Computed values

## AlGaV6 (Pm-3, No. 200)
AM05 results
N(E) within ~0.2 eV of EF: 1.878 states/eV per atom

## Ba4PSn (P4/mmm, No. 123)
PET-MAD-S 1.6 (machine-learned potential) results
bulk modulus B: 26 GPa

## MoV (Pm-3m)
vdW-DF2 results
calculated band gap: 0.00 eV

## Al3Ge2LiY3 (P-62m, No. 189)
HSE03 results
calculated band gap: 0.00 eV